GaCu2Hf2 (space group P4/mbm, No. 127), Sn dopant on a Ga site (Sn_Ga), 1 out of 6 by r2SCAN meta-GGA => mean density of states in a window of roughly ±0.4 eV centred on E_F 0.495 states/eV per atom
Ta4Nb4CN3 (space group P3m1), neutral C-on-N antisite (site 3 of 3), 48-atom cell by DFT (PBEsol) => mean density of states in a window of roughly ±0.4 eV centred on E_F 0.389 states/eV per atom
AuPt3Sr2As4 (space group P-4m2, No. 115), neutral Sr on the Au site (Sr_Au), supercell size: 40 atoms, reference: pure elements by OFR2 (remark: doubtful: it includes the strain energy of another functional's geometry) => E_f -0.6 eV
rock-salt AlN by TPSS => calculated widest gap in the density of states around E_F 4.957 eV, calculated HOMO-LUMO energy gap ΔE_HL 4.957 eV [measured: AlN (2H, P63mc): band gap = 6.2 eV (300 K)]